Calculated properties

Calculations on Taᵢ in cubic scandium oxide with r²SCAN with HSE06 band edges (remark: a lower state may be missing; spin-orbit coupling matters here, and is left out; less sure for a partly filled d or f shell; an unsure finite-size correction; a charge may not be stable; the host's gap may be too narrow) yield a charge-state transition level (+3/+4) referenced to the VBM of 3.19 eV, a charge-state transition level (+3/+4) under the CBM of 2.51 eV, a charge-state transition level (+2/+3) referenced to the VBM of 3.35 eV and a charge-state transition level (+2/+3) under the CBM of 2.34 eV.
Calculations on the reaction Y-O + NH3 → Y-NH2 + H-O of one molecule with one Y-O bond in amorphous Y2O3 (at one 2.19 Å bond picked for a low transition state, with the attacked Y bonded to 6 O, and the leaving O to 3 Y at angles of 113° and 124° to the bond) with rev-vdW-DF2 on r²SCAN+rVV10 geometries (remark: barely checked against measurements; a learned potential made the glass; other bonds change too; probably about 0.2 eV too low, to judge by coupled cluster on molecules; the search is unsure in glasses with a metal; the attacked bond doesn't fully break) yield an energy barrier relative to the most stable pre-reaction complex at the bond of 0.27 eV.
With DFT (r2SCAN), we obtain for Ga at the Σ9 (221)[1-10] symmetric tilt grain boundary in fcc Cu (substituting on the most open Cu site, one solute atom per 0.77 nm²) (remark: this method missed its lab check) an E_seg relative to a substitutional site in bulk Cu (negative if bound) of -0.04 eV.
With HSE06 on r²SCAN geometries, we obtain for a Zn atom (bonded to 4 O; 2.67 Å from the defect) at an O vacancy holding one H (charge +1; as H on metal; the missing O was bonded to 4 Zn; nearest metals Zn at 1.9 Å, Zn at 2.0 Å, Zn at 2.2 Å, Zn at 2.3 Å and Zn at 2.7 Å) in amorphous ternary oxide containing indium and zinc in a mole ratio of 1 to 5 (remark: such values missed their lab check; a learned potential made the glass) a ⁶⁷Zn NQCC (C_Q) of 11.0 MHz.
With PBE0-D4//rev-vdW-DF2, we obtain for solid Gd(C13H23)3 (C13H23 has SMILES C=C(C=C([CH2-])C(C)(C)C)C(C)(C)C) (molecular crystal, space group P-1, 2 formula units per primitive cell, hypothetical packing copied from the Nd analogue) (remark: the same calculation in rev-vdW-DF2 missed its lab check on differences between like compounds) a static sublimation energy without vibrational contributions of 136.4 kJ/mol, a ΔH_subl at 298 K (est., static energy less 2RT) of 131.5 kJ/mol and a van der Waals (D4) contribution to the static-lattice sublimation energy of 167.6 kJ/mol.
With harmonic transition-state theory on RPBE//rev-vdW-DF2, we obtain for the reaction Ir(EtCp)(cod)* → Ir(cod)* + (EtCp)* on Ir(211) precovered with 7.7 CO per nm² (1.82 nm² cell, cod: 1,5-cyclooctadiene) (remark: DFT didn't follow the whole path; may be too fast, as any rise to the separated fragments isn't counted; the reactant is unbound in this method, so this means little) a log10 of the rate constant of the forward reaction in s⁻¹ at 200 °C of -1.6, a log10 of the rate constant of the forward reaction in s⁻¹ at 300 °C of 0.9 and a log10 of the rate constant of the forward reaction in s⁻¹ at 400 °C of 2.7.
Calculations on HCHO* on PF₃-precovered Ru(0001), 2.9 PF₃ nm⁻² (surface cell area 1.02 nm²) with optB88-vdW//rev-vdW-DF2 (remark: the same calculation in rev-vdW-DF2 missed its lab check on clean surfaces) yield an energy of adsorption (negative = exothermic) of -1.41 eV and an adsorption energy relative to that on the clean surface (positive = destabilized) of -0.05 eV.
With r²SCAN + harmonic transition-state theory, we obtain for an excess boron atom in a-Ti₃₇Al₂₇C₃₆ (average over structural realizations, tunnelling omitted) (remark: not checked against measurements; a most stable site has a host atom moved to another place, and a lower one may have been missed; for H in metallic glasses such barriers are mostly above the measured ones; a learned potential made the glass; may be off by several orders of magnitude) a log10 of the diffusion coefficient in m²/s at 25 °C of -47.5, a log10 of the diffusion coefficient in m²/s at 100 °C of -39.3 and a log10 of the diffusion coefficient in m²/s at 400 °C of -24.6.
With LAK on r²SCAN geometries, we obtain for an O atom (bonded to 2 In and 3 Zn at 2.08 to 2.30 Å) in amorphous ternary oxide containing indium and zinc in a mole ratio of 2 to 1 (pristine, quenched model 3) (remark: such values missed their lab check; a learned potential made the glass; the sign means little, as η is near 1) a ¹⁷O quadrupole coupling C_Q (eQV_zz/h) of 1.74 MHz.
With DFT (r2SCAN), we obtain for Sb-site-doped AlSb (F-43m) with 5.4×10²⁰ C atoms per cm³ (3.12% of that sublattice) (host at its undoped r2SCAN+rVV10 lattice constants, with regularly spaced neutral dopants) (remark: not checked against measurements) an average linear lattice strain if the cell were allowed to relax of -0.888 %, a ratio of linear lattice strain to dopant concentration, ε/N of -16.60 Å3 and a theoretical change in E_g due only to the lattice strain from the dopants of -0.037 eV.
With DD-r²SCAN, we obtain for a Mg_Si-Vac_O pair in quartz (silica) (P3₂21) (total magnetic moment 1 μB for q = +1 and 0 μB for q = 0) (remark: such values missed their lab check) a vertical transition energy for radiative electron capture, initial charge state +1 of 5.73 eV, a vertical photoionisation energy for electron release from charge state 0 of 8.97 eV, an E_em^vert (h⁺ capture, initial q = 0) of 1.61 eV and a vertical photoionization energy for hole emission from charge state +1 of 4.85 eV.
Calculations on the pre-reaction complex of the gas-phase protolysis AlH(CH₃)₂ + PH₃ → Al(CH₃)₂(PH₂) + H₂ (singlet spin state) with ωB97X-D3(BJ) yield a S − ΣS(free reactants) at 298 K, 1 bar of -139.2 J/(mol K) and a Σq_Hirshfeld (atoms of reactant 1) of -0.28 e.
With r²SCAN-D4//ωB97X-D3(BJ), we obtain for the gas-phase dissociative ionization e⁻ + MnCp(CO)2(NH3) → MnCp(CO)(NH3) + CO⁺ + 2 e⁻ (remark: not checked against measurements; the double hybrid and the other functionals disagree; a ground state's spin is unsure) a thermochemical onset at 0 K of 15.90 eV.
With hybrid DFT (HSE06), we obtain for an O vacancy near the interface of SiO2 on Si3N4 (model 2) (1.3 Å into the amorphous SiO2 from interface 1, at a site bonded to 2 Si) (remark: one site in one model) a net magnetic moment (spin only) in charge state -1 of 1 μB, a d_min(Si–Si) across the vacancy, q = -1 of 2.54 Å and a largest Hirshfeld-projected spin on any one atom, an Si atom, charge state -1 of 0.59 μB.
With harmonic transition-state theory on r²SCAN+rVV10//rev-vdW-DF2, we obtain for the reaction Al(CH3CH(CH2)CH3)2(CH3O)* → Al(CH3CH(CH2)CH3)2* + CH3O* on Al-terminated D023-ZrAl3(110) (remark: the same calculation in rev-vdW-DF2 missed its lab check on barriers) a log10 of the rate constant of the forward reaction in s⁻¹ at 200 °C of 4.6, a log10 of the rate constant of the forward reaction in s⁻¹ at 300 °C of 6.1, a log10 of the rate constant of the forward reaction in s⁻¹ at 400 °C of 7.2, a log10(k_rev/s⁻¹) at 300 °C, per site at unit coverages of 6.5 and a log10 of the reaction probability per gas-surface collision at 300 °C of 0.0.
With HSE06 ΔSCF on r²SCAN geometries, we obtain for a Ti_Zr-Vac_O pair in monoclinic zirconia (P2₁/c) (charge +2, on the O site with 3 Zr at 2.05 to 2.16 Å, atom: Zr with 6 O at 2.04 to 2.23 Å, 2.3 Å from the defect) (remark: such values missed their lab check, which had only other elements) a Zr 3d BE shift vs. pristine crystal of 0.49 eV.
Calculations on 2H-MoSe2 (P63/mmc) with I on 6.25% of the Se sites (2.0×10²¹ cm⁻³) (bulk layered crystal, periodic array of neutral dopants, at the undoped r2SCAN+rVV10 lattice, no spin-orbit coupling) with r²SCAN on r²SCAN+rVV10 geometries (remark: not checked against measurements) yield an energy of the lowest split conduction-band-edge level in the doped crystal relative to the undoped edge of -0.376 eV, a spectral weight of the lowest level formed by splitting of the conduction band edge E_c of 31 %, a conduction band edge shift ΔE_c on doping (second-lowest split level) of -0.103 eV and a fraction of conduction-band-edge spectral weight in the second lowest of the split levels of 50 %.
Calculations on an O vacancy holding one H in amorphous In-Si oxide (In:Si = 5:1) with hybrid DFT (HSE06) (remark: a learned potential made the glass; not checked against measurements; leaves out levels buried in the valence band; some of its traps are shallow in r2SCAN, and may ionise in a larger cell) yield a standard deviation across sites of the occupied Kohn–Sham defect state energy, in the -1 charge state of 0.32 eV.
With r²SCAN on HSE06 geometries, we obtain for Fe on Hf's site in HfSiO4 (I41/amd) (charge -2, spin 2, about D2d symmetry, nucleus: Si with 4 O at 1.60 to 1.64 Å, 3.6 Å from the atom with the most spin, mean of 4 alike) a ∫(ρ↑ − ρ↓) dV over the atom's Voronoi cell of 0.003 electrons.
Calculations on a surface Hf atom (bonded to 5 O and F, and to O of the adsorbate; 3.3 Å below the adsorbate-free surface's top heavy atom) beside intact adsorbed hexafluoroacetylacetone (enol) on non-crystalline HfO₂ carrying 6.7 fluorine atoms per nm² of surface (surface concentration Γ = 0.84 nm⁻²) with PBEsol ΔSCF on r²SCAN+rVV10 geometries (remark: its lab check passed, but had no case like this; one small patch, and a learned potential made the glass; the surface is metastable, as it has a lower form; its calibration, in a metal, may not carry over; a bond of the surface opens; less sure for a transition metal in a compound) yield a Hf 4f7/2 core ionization energy (relative to the vacuum level of the surface with no adsorbate, calibrated using one experimental peak) of 22.04 eV.
With RPBE ΔSCF on r²SCAN+rVV10 geometries, we obtain for a surface Ta atom (bonded to 5 N, and to S of the adsorbate; 0.7 Å below the adsorbate-free surface's top heavy atom) beside intact adsorbed H2S on TaN(100) (cubic, clean, distorted) (surface concentration Γ = 0.65 nm⁻²) (remark: its lab check passed, but had no case like this; the thin slab distorts; the surface is metastable, as it has a lower form; the slab is probably too thin, so it may be 0.4 eV off; at best metastable, as a reacted form is lower) a ΔE_B(Ta 4f7/2) relative to the substrate line of -0.16 eV.
Calculations on [Hg(C₂H₃O₂)₂(H₂O)₂] in aqueous solution (distorted seesaw, singlet, ligand bound by 2 carboxyl O; ligand, in any protonation state: acetate) with ωB97M-V/SMD//B3LYP-D4 with no outer waters yield a Hg IAO atomic charge of 1.39 e, a mean intrinsic atomic orbital charge per acetate ligand of -0.69 e, a mean IAO partial charge on the H₂O ligands of -0.01 e and a most positive IAO partial charge among the hydrogen atoms of 0.422 e.
With DFT (r2SCAN), we obtain for a Zn atom (bonded to 4 O; 3.49 Å from the defect) at an O vacancy (charge 0; the missing O was bonded to 1 In and 2 Ga; nearest metals In at 1.3 Å, Ga at 1.8 Å, Ga at 2.4 Å, In at 3.3 Å and Zn at 3.5 Å) in amorphous indium gallium zinc oxide with an atomic ratio of In:Ga:Zn = 2:3:1 (remark: such values missed their lab check; a learned potential made the glass) a ⁶⁷Zn NQCC (C_Q) of 15.9 MHz and a quadrupolar asymmetry parameter η_Q of 0.60.
Calculations on gaseous WO(NH2)2 (name: diamidooxotungsten) with G0W0@ωB97X-D3(BJ)//ωB97X-D3(BJ) (remark: not checked against measurements) yield an E_B of occupied level 1 (numbered from the HOMO, degenerate levels grouped) of 6.9 eV, an E_B of occupied level 2 (numbered from the HOMO, degenerate levels grouped) of 10.5 eV, an E_B of occupied level 3 (numbered from the HOMO, degenerate levels grouped) of 11.3 eV, an E_B of occupied level 4 (numbered from the HOMO, degenerate levels grouped) of 11.9 eV, an E_B of occupied level 5 (numbered from the HOMO, degenerate levels grouped) of 12.4 eV and an E_B of occupied level 6 (numbered from the HOMO, degenerate levels grouped) of 12.7 eV.